First-principles data

r2SCAN gives tetragonal GeIr2O6 in P-42_1m an energy of formation of -1.2 eV per atom.
r2SCAN gives triclinic HfZr4C4 in P-1 an energy above competing phases of -1 meV/atom.
r2SCAN gives cubic NaGaCr4S8 in F-43m an energy of formation of -1.0 eV per atom.
r2SCAN+U gives monoclinic Mg2Cd5FeSn4O16 in C2 a volume of 13 Å³ per atom.
r2SCAN gives monoclinic Sr3YFeN4 in P2_1/m a volume of 19 Å³ per atom.
r2SCAN+rVV10 gives MoCoPd3P5 in P21/m a net moment of 0.0 μB per atom.
r2SCAN gives cubic Rh2VIn in Fm-3m a largest atomic moment of 1.85 μB, a magnetisation of 0.00 T, a size of the spin polarisation at Fermi level of 0.00 % and a lead of parallel spins over the best other order of -16 meV per magnetic atom.
r2SCAN+rVV10 predicts that cubic SrVO3 has a calculated band gap of 0.0 eV.